Computed values

When the [-12-10]-oriented step edge on the (10-10) face of Co in P6_3/mmc, No. 194 ((20-21) vicinal slab, no reconstruction, step height 1 layer, terrace width 7.9 Å, short first interlayer spacing on the terrace, second-lowest-energy step-edge termination (PBEsol), minimum coordination number 6 at Co) is calculated with r2SCAN+rVV10 on rescaled PBEsol geometries (remark: such dipoles came out smaller than the few measured ones), the step-induced dipole moment μ per edge repeat (μ > 0 lowers the work function) is 0.229 D.